DFT results

Mg2Ir3Zn6, (100)-oriented slab, roughly 9 angstroms thick, using the ordered phase's crystallographic axes, outermost magnesium atoms replaced by cadmium by HSE => density of states within about 0.2 eV of the Fermi energy 0.339 states/eV per atom
Ti2V4W3 [P-3m1], (10-11) surface, 10.2 Å film by r²SCAN+D3(BJ) (remark: doubtful) => magnetization M 0.47 Bohr magnetons per atom
MgCu2P2O8 [P1], neutral antisite phosphorus on the copper sublattice (site 2 of 2), 26-atom simulation cell, with respect to the elemental phases by GAM (remark: doubtful: it includes the strain energy of another functional's geometry) => energy of formation 0.35 eV
(101)-oriented Rh5Zn4Si surface [P4/mmm], 8.7 Å thick film by HSE => calculated Eg 0.00 eV
Nb2Mn3Al [P63/mmc] by HSE => magnetization M 1.06 Bohr magnetons per atom
LiSc2BiO6 [R3], neutral Bi vacancy, 40-atom cell, from the pure elements by GGA-PBEsol => energy of formation 9.73 eV
Cs2FeF6 [P-3m1] by r²SCAN => volume 18.1 Å3/atom
(100)-oriented FeRhCu2 surface [I-4m2], 5.5 Å thick film by r²SCAN => density of states within about 0.2 eV of the Fermi energy 0.659 states/eV per atom, spin polarisation in the vicinity of the Fermi level -54.37 %, largest atomic spin magnetic moment 3.436 μ_B
Zr2AuZn [P4/mmm] by PET-MAD-S 1.6 (machine-learned potential) => volume 19.0 Å3/atom
PtNi6Sn [P-6m2] by v2-sregTM => density of states within about 0.4 eV of the Fermi energy 1.296 states/eV per atom, spin polarisation in the vicinity of the Fermi level -36.46 %, largest atomic spin magnetic moment 0.354 μ_B
In2Cu2Hf2Se5S [Pm] by GGA-PBEsol => volume 22.8 Å3/atom
MgAl2Se4 [I-42m] by MS1 => calculated max. energy gap near EF 2.858 eV, calculated HOMO-LUMO gap 2.858 eV